DFT results

Task: estimate the r²SCAN result for a neutral Ni-on-Sc antisite (next to 6 Br) in Sc7NiBr12 (R-3) (40-atom cell).
Answer: mean outward shift of the defect site's first shell of neighbours -0.099 Å and largest shift of a host atom 0.100 Å

Q: What does GGA-PBEsol give for a neutral mercury-site vacancy in ZrHgS2 (R-3m, No. 166) (simulation box of 28 atoms)?
A: The mean outward shift of the defect site's first shell of neighbours is 0.108 Å and the largest shift of a host atom is 0.215 Å.

Task: estimate the r²SCAN result for a neutral carbon-site vacancy in Ti2VCN2 (I4mm, No. 107) (simulation box of 30 atoms).
Answer: mean outward shift of the defect site's first shell of neighbours 0.090 Å and largest shift of a host atom 0.238 Å

Task: estimate the r²SCAN result for a neutral zirconium-site vacancy (site 1 of 4) in Zr4NbCN4 (Cm, No. 8) (simulation box of 30 atoms).
Answer: mean outward shift of the defect site's first shell of neighbours 0.123 Å and largest shift of a host atom 0.134 Å